{"compound": "Sc substituting for Al at the coincidence interface of Al3Sc(111) with Ti-terminated TiN(111)", "system": "one antisite atom per 0.87 nm², matched at 1:4 surface cells, rotated by 0°, TiN strained by -3.4% and -3.4%", "method": "r²SCAN", "remark": "this method missed its lab check; an idealized interface, with no sites tried inside the TiN; the conductor would break within itself first", "Rice-Wang change in the work of separation per antisite atom (negative if embrittling) (antisite atom on the Al3Sc fracture surface) [eV]": -0.58, "change in the work of separation per area (antisite atom on the Al3Sc fracture surface) [J/m²]": -0.11}
{"compound": "Si substituting for Ti at the coincidence interface of C54 TiSi2(001) with Ru(0001)", "system": "one antisite atom per 0.79 nm², matched at 1:3 surface cells, rotated by 29.9°, Ru strained by 2% and 1.4%, with a the shortest axis and c the longest", "method": "r²SCAN", "remark": "this method missed its lab check; an idealized interface, with no sites tried inside the Ru; the conductor would break within itself first", "Rice-Wang change in the work of separation per antisite atom (negative if embrittling) (antisite atom on the TiSi2 fracture surface) [eV]": -0.78, "change in the work of separation per area (antisite atom on the TiSi2 fracture surface) [J/m²]": -0.16}
{"compound": "substitutional Al on the Ru site at the Σ3 (112)[1-10] symmetric tilt grain boundary of CsCl-type RuAl", "system": "one antisite atom per 0.87 nm²", "method": "GGA-PBEsol", "remark": "not checked against measurements", "Rice-Wang change in the work of separation per antisite atom (negative if embrittling) (antisite atom at its most stable site on either fracture surface) [eV]": -1.62}
{"compound": "substitutional Ni at the Al site of the Σ5 (310)[001] symmetric tilt grain boundary in CsCl-type NiAl", "system": "one antisite atom per 0.78 nm²", "method": "RPBE", "remark": "not checked against measurements", "Rice-Wang change in the work of separation per antisite atom (negative if embrittling) (antisite atom left where the cleavage finds it) [eV]": 0.69}
{"compound": "Mo substituting for Si at the coincidence interface of tetragonal MoSi2(110) with Ti(0001)", "system": "one antisite atom per 0.71 nm², matched at 4:9 surface cells, rotated by 0.1°, Ti strained by 2.8% and 2.5%", "method": "GGA-PBEsol", "remark": "the same calculation in r2SCAN missed its lab check; an idealized interface, with no sites tried inside the Ti; a lower, rearranged form isn't counted; the conductor would break within itself first", "Rice-Wang change in the work of separation per antisite atom (negative if embrittling) (antisite atom on the MoSi2 fracture surface) [eV]": -0.62}
{"compound": "TiSi2 (Strukturbericht C54), (101) twin boundary, Ti on Si site", "system": "one antisite atom per 0.80 nm², with a the shortest axis and c the longest", "method": "r²SCAN", "remark": "not checked against measurements; the host has moments that may be an artifact", "Rice-Wang change in the work of separation per antisite atom (negative if embrittling) (antisite atom left where the cleavage finds it) [eV]": -0.78, "change in the work of separation per area (antisite atom left where the cleavage finds it) [J/m²]": -0.16, "free-surface segregation energy from a substitutional site in bulk TiSi2 (negative if bound) (antisite atom left where the cleavage finds it) [eV]": -1.45}
{"compound": "Co_Si at the Σ11 (113)[1-10] symmetric tilt grain boundary in CaF2-type CoSi2", "system": "one antisite atom per 0.94 nm²", "method": "GGA-PBEsol", "remark": "not checked against measurements; the fracture surfaces are metastable", "Rice-Wang change in the work of separation per antisite atom (negative if embrittling) (antisite atom left where the cleavage finds it) [eV]": 0.70}
{"compound": "Si substituting for Co at the coincidence interface of B20 CoSi(001) with Ru(0001)", "system": "one antisite atom per 0.96 nm², matched at 5:15 surface cells, rotated by 11.6°, Ru strained by 2.5% and -1.4%", "method": "RPBE", "remark": "the same calculation in r2SCAN missed its lab check; an idealized interface, with no sites tried inside the Ru; the interface was relaxed in a higher electronic state; the host has moments that may be an artifact; the conductor would break within itself first", "Rice-Wang change in the work of separation per antisite atom (negative if embrittling) (antisite atom on the CoSi fracture surface) [eV]": 0.14}